Simulation summary

Task: estimate the rVV10 result for a two-dimensional structure of triclinic H3CdSI3 (space group P1) (layer count 4).
Answer: electron effective mass m* 0.39 m₀

Q: What does HSE give for rhombohedral TlTaF6 (thallium tantalum fluoride) (space group R-3m)?
A: The electron effective mass m* is 1.98 m₀.

Task: estimate the SOGGA11 result for triclinic Ga2ScIn3N6 (gallium scandium indium nitride) (space group P1).
Answer: electron effective mass m* 0.16 m₀

Q: What does HLE17 give for monoclinic CdZnCu4Ge2S2Se6 (space group Cm)?
A: The electron effective mass m* is 0.13 m₀.

Task: estimate the GGA-PBEsol result for monoclinic Hg2Zn2MgS3Se2 (space group C2).
Answer: electron effective mass m* 0.09 m₀

Q: What does rVV10 give for a sheet of CdI2-type SiS2 (space group P-3m1) (3 layers)?
A: The electron effective mass m* is 0.29 m₀.

Task: estimate the rVV10 result for a two-dimensional structure of trigonal Ga2Mg2S2Se3 (space group P-3m1) (layer count 2).
Answer: electron effective mass m* 0.11 m₀

Task: estimate the r²SCAN result for rhombohedral AgSc5Se6S2 (space group R3m).
Answer: electron effective mass m* 0.65 m₀

Q: What does AM05 give for trigonal Mg8Hg4TeS7Se4 (space group P3m1)?
A: The electron effective mass m* is 0.12 m₀.

Task: estimate the MS1 result for CaMgNbN3 (space group C2).
Answer: electron effective mass m* 0.63 m₀

Task: estimate the optB88-vdW result for a two-dimensional structure of monoclinic Ge2SnF8 (space group C2/m) (layer count 2).
Answer: electron effective mass m* 0.99 m₀

Q: What does MS-PBEl give for monoclinic Mg2Fr4SeS3 (space group Cm)?
A: The electron effective mass m* is 0.27 m₀.

Task: estimate the r²SCAN result for tetragonal MgBa2Si2O7.
Answer: electron effective mass m* 0.48 m₀

Task: estimate the HSE result for Zn2Si2PSb2As (space group C2).
Answer: electron effective mass m* 0.16 m₀

Q: What does mBEEF give for rhombohedral BaPbF6 (barium lead fluoride) (space group R-3)?
A: The electron effective mass m* is 0.89 m₀.

Task: estimate the r²SCAN result for tetragonal CuCd2GaS4 (copper cadmium gallium sulfide) (space group I-42m).
Answer: electron effective mass m* 0.15 m₀

Q: What does mTASK give for CsInBr2 (space group C2/c)?
A: The electron effective mass m* is 0.85 m₀.

Q: What does r²SCAN give for Sn2SiTeSe2S (space group Cm)?
A: The electron effective mass m* is 0.62 m₀.

Task: estimate the WC result for LiCu3Cl4 (space group I-42m).
Answer: electron effective mass m* 0.30 m₀

Task: estimate the r²SCAN result for monoclinic K2AuBr5 (potassium gold bromide) (space group C2/m) (remark: doubtful).
Answer: electron effective mass m* 0.26 m₀

Task: estimate the TASK result for monoclinic NbTeSeI2 (space group C2/m).
Answer: electron effective mass m* 0.81 m₀

Task: estimate the GAM result for orthorhombic ZnPb3SSe3 (space group Amm2) (remark: doubtful: it relaxed to a cell whose proportions differ from the given one's by over 8%).
Answer: electron effective mass m* 0.38 m₀

Q: What does rev-vdW-DF2 give for Nb2O5 (space group P21/m) (remark: doubtful)?
A: The electron effective mass m* is 1.02 m₀.
In the lab, Nb2O5 (phase not stated) shows an electron mass of 3 m_e (density-of-states).

Q: What does r2SCAN+SOC give for BaHfS3 (space group R-3c)?
A: The electron effective mass m* is 0.34 m₀.

Q: What does LDA give for tetragonal Cs2OsO4 (cesium osmium oxide) (space group I-42m)?
A: The electron effective mass m* is 2.50 m₀.

Q: What does HISS give for a two-dimensional structure of rhombohedral ZnTe (zinc telluride) (space group R-3m) (1-layer slab)?
A: The electron effective mass m* is 0.12 m₀.

Task: estimate the GGA-PBEsol result for monoclinic Ba2CN2Br2 (space group C2/m).
Answer: electron effective mass m* 0.42 m₀

Task: estimate the GGA-PBEsol result for triclinic LaSeO3F (space group P-1).
Answer: electron effective mass m* 2.73 m₀

Q: What does vdW-DF-C09 give for orthorhombic CdNa2Br2Cl2 (space group Cmmm)?
A: The electron effective mass m* is 0.35 m₀.

Task: estimate the r²SCAN result for KNaLiAu3P2 (space group R3m).
Answer: electron effective mass m* 0.25 m₀

Q: What does r²SCAN give for rhombohedral CsLuTe2 (cesium lutetium telluride) (space group R-3m)?
A: The electron effective mass m* is 0.43 m₀.

Task: estimate the r2SCAN+D3(BJ) result for monoclinic Bi2In2SSeTe4 (space group Cm).
Answer: electron effective mass m* 0.20 m₀